{"compound": "amorphous Ga-Zn oxide (Ga:Zn = 1:2)", "system": "Zn atom (bonded to 4 O; 2.78 Å from the defect) at an O vacancy (charge 0; the missing O was bonded to 2 Ga and 2 Zn; nearest metals Ga at 1.6 Å, Ga at 1.7 Å, Zn at 2.6 Å, Zn at 2.8 Å and Zn at 3.3 Å)", "method": "HSE06 on r²SCAN geometries", "remark": "such values missed their lab check; a learned potential made the glass; includes a lasting rearrangement of the glass", "⁶⁷Zn quadrupolar coupling constant C_Q [MHz]": 33.3}
{"compound": "cubic Y-Ag-In compound YAg2In", "space_group": "Fm-3m, No. 225", "method": "r²SCAN + Boltzmann transport with electron-phonon scattering", "remark": "this method missed its lab check", "phonon-limited electrical resistivity at 295 K [μΩ-cm]": 20.6, "EMFP at 295 K (ρλ product / phonon-limited resistivity) [nm]": 7.94}
{"compound": "monoclinic HfO2", "system": "Co interstitial defect, charge +3, spin 1, about Ci symmetry, nucleus: Hf with 7 O at 2.02 to 2.22 Å and 1 Co at 2.59 Å, 2.59 Å from the atom with the most spin, mean of 2 alike", "method": "PBEsol on HSE06 geometries", "remark": "hardly checked against measurements for such a metal; another electronic state than HSE06's; the isotropic part lacks core polarization", "¹⁷⁷Hf isotropic hyperfine parameter a_iso [MHz]": -2.65, "dipolar ¹⁷⁷Hf hyperfine coupling constant T (A∥ = a_iso + 2T) [MHz]": 0.34}
{"compound": "CH3CH2CH3* ⟶ CH3CH2CH2* + H* dissociation on the mixed Ru/Si-terminated (110) facet of RuSi (CsCl type)", "method": "RPBE//rev-vdW-DF2", "TS energy vs. gas-phase reactant [eV]": 1.59}
{"compound": "wurtzite GaN", "space_group": "P63mc", "system": "K on Ga's site, charge -2, no free-carrier scattering, 1e20 defects/cm³, averaged over directions", "method": "r²SCAN + T-matrix and Boltzmann transport", "remark": "this method missed its lab check on dopants that give free carriers; the defect's scattering is probably a little low", "κ_lat(200 K) [W/(m·K)]": 129, "κ_lat(400 K) [W/(m·K)]": 76.7, "κ_lat(600 K) [W/(m·K)]": 57.3}
{"compound": "bare TiN(100) surface", "system": "C atom (bonded to 3 C, and to Ti of the surface) of intact adsorbed benzaldehyde, coverage = 0.86/nm2", "method": "r²SCAN ΔSCF on r²SCAN+rVV10 geometries", "remark": "its lab check passed, but had no case like this", "BE(C 1s) relative to the Fermi edge with single-line experimental calibration [eV]": 285.10}
{"compound": "single Cl-for-O substitution in an amorphous oxide with cation composition In:Ga:Zn = 2:3:1", "system": "at an O site with original bond lengths of 1.84 and 1.87 Å (Ga–O) and 2.07 Å (In–O)", "method": "r2SCAN", "remark": "a learned potential made the glass; not checked against measurements; one site in one model", "energy change on filling the oxygen vacancy from ½Cl2 (charge 0 before and +1 after, Fermi level at the conduction band edge, negative if favourable) [eV]": -1.15, "energy change on filling the oxygen vacancy from ½Cl2 (charge +2 before and +1 after, Fermi level at the conduction band edge, negative if favourable) [eV]": -2.24}
{"compound": "clean (0001) surface of ruthenium", "system": "reaction SiMe3Cl → SiC2H6* + CH3* + Cl* (SiMe3Cl = chlorotrimethylsilane), supercell area of 1.01 nm²", "method": "r²SCAN+rVV10", "remark": "this method missed its lab check on barriers", "reaction barrier from the adsorbed state [eV]": 0.62, "TS energy relative to separated reactants [eV]": -0.25}
{"compound": "an extra Cu atom in hydrogenated amorphous silicon, with 10% H", "system": "charge -1, Fermi level at mid-gap, mean over cells' lowest sites", "method": "DD-PBE0 on r²SCAN geometries", "remark": "not checked against measurements; a learned potential made the glass; the glass settled further in some cells", "E_sol (ref. free Cu atom) [eV]": -3.03}
{"compound": "an isolated pair of neutral O and Mo atoms", "system": "lowest electronic state found", "method": "scalar-relativistic r²SCAN", "ε_HOMO(R = 1 Å) [eV]": -3.39, "ε_HOMO(R = 1.1 Å) [eV]": -3.22, "ε_HOMO(R = 1.2 Å) [eV]": -3.18, "ε_HOMO(R = 1.3 Å) [eV]": -3.48, "ε_HOMO(R = 1.4 Å) [eV]": -3.71, "ε_HOMO(R = 1.5 Å) [eV]": -3.61}
{"compound": "Cu2O(100) with 5.6×10¹⁴ cm⁻² bridging OH (copper native oxide model)", "system": "reaction MoCl5 → MoCl4* + Cl*, supercell area of 1.43 nm²", "method": "HSE06-D3(BJ)//r²SCAN+rVV10", "remark": "not checked against measurements; the product is barely a minimum", "energy of the adsorbed products relative to the separated reactants [eV]": -2.15}
{"compound": "Ir", "space_group": "Fm-3m", "system": "free-standing 1.11 nm thick (111) film, 5 atomic layers, with 7.8 N atoms/nm² adsorbed in an ordered layer on the top face, 300 K, current along [10-1]", "method": "RPBE on rescaled r²SCAN geometries", "remark": "not checked against measurements", "Sharvin conductance per unit width with EF shifted by -0.2 eV [G₀/nm]": 19.8, "Sharvin conductance per unit width with EF shifted by -0.1 eV [G₀/nm]": 20.6, "Sharvin conductance per unit width with EF shifted by +0.1 eV [G₀/nm]": 19.4, "Sharvin conductance per unit width with EF shifted by +0.2 eV [G₀/nm]": 20.0}